Computed values

According to PET-OMat-S (machine-learned potential), the (0001) surface of hexagonal Pt₃Sn intermetallic in P6₃/mmc (6.9 Å film) has a surface formation energy of 1.00 J m⁻².
According to r2SCAN meta-GGA, the (110) surface of orthorhombic titanium tin sulfide TiSnS₄ in Imma (7.5 Å film) has a surface formation energy of 0.37 J m⁻².
At the SevenNet-0 (machine-learned potential) level, the (11-20) surface of trigonal Ag₂Al₇ intermetallic in P-31m (7.6 Å film) shows a surface formation energy of 0.58 J m⁻².
According to r2SCAN meta-GGA, the (11-20) surface of rhombohedral Pd₂NiAu intermetallic in R-3m (4.1 Å film) has a surface formation energy of 1.64 J m⁻².
According to HSE06 hybrid DFT, the (110) surface of cubic YAuCuIn intermetallic in F-43m (7.1 Å film) (remark: doubtful: it includes the strain energy of another functional's geometry) has a surface formation energy of 1.14 J m⁻².
At the HSE06 hybrid DFT level, the (010) surface of monoclinic magnesium beryllium sulfide MgBe₂S₃ in Cc (5.5 Å film) shows a surface formation energy of 0.62 J m⁻².
According to DFT-LDA, the (11-20) surface of CsO3Cl in R3m (12.7 Å film) (remark: doubtful: it includes the strain energy of another functional's geometry) has a surface formation energy of 0.23 J m⁻².
According to mBEEF, the (11-20) surface of KAgF6 in R-3m (3.8 Å film) (remark: doubtful: it includes the strain energy of another functional's geometry) has a surface formation energy of 0.15 J m⁻².
At the r2SCAN meta-GGA level, the (101) surface of tetragonal AgAl₈ intermetallic in I4/mmm (10.9 Å film) shows a surface formation energy of 1.08 J m⁻².
At the DFT (PBEsol) level, the (100) surface of Ir8Rh2Co in C2/m (13.2 Å film) shows a surface formation energy of 3.24 J m⁻².
At the SG4 level, the (001) surface of LaNiGe2 in Cmcm (8.4 Å film) (remark: doubtful: it includes the strain energy of another functional's geometry) shows a surface formation energy of 1.32 J m⁻².
At the HSE06 hybrid DFT level, the (100) surface of YNbSi in I4/mmm (5.9 Å film) (remark: doubtful: it includes the strain energy of another functional's geometry) shows a surface formation energy of 1.91 J m⁻².
According to HSE06 hybrid DFT, the (110) surface of cubic RuRhAl₂ intermetallic in Fm-3m (10.5 Å film) (remark: doubtful: it includes the strain energy of another functional's geometry) has a surface formation energy of 2.49 J m⁻².
According to PET-OMat-S (machine-learned potential), the (001) surface of cubic VAl₁₂ intermetallic in Im-3 (3.8 Å film) has a surface formation energy of 1.16 J m⁻².
At the DFT (PBEsol) level, the (100) surface of tetragonal MoGeSi in P4/nmm (5.1 Å film) shows a surface formation energy of 2.23 J m⁻².
According to r2SCAN meta-GGA, the (010) surface of monoclinic magnesium cadmium telluride Mg₂CdTe₃ in Cc (20.5 Å film) has a surface formation energy of 0.33 J m⁻².